First-principles data

With r2SCAN, we obtain for ZnTiWO₆ (space group R3, No. 146) a formation energy of -2.44 eV/atom.